Calculated properties

| crystal | case | theory | remark | transition-state destabilization relative to the clean surface, both energies referenced to the gas (positive = less stable) [eV] |
|---|---|---|---|---|
| the reaction CH3CH2I* → CH2CH2I* + H* on Ru(0001) precovered with 1.9 (MeCp) per nm² | 1.59 nm² cell | RPBE//rev-vdW-DF2 | the saddle is mainly another motion than the bond's breaking; the clean surface's cell may differ in width; the clean surface's value is doubtful; further bonds break past the saddle; the top lies below the separated reactants or products | 0.30 |
| the reaction Al(CH3)2Cl* → Al(CH3)Cl* + CH3* on Al/Ir-terminated IrAl(110) precovered with 15.6 Ir per nm² | 1.02 nm² cell | RPBE//rev-vdW-DF2 | the clean surface's value is doubtful; further bonds break past the saddle | -0.25 |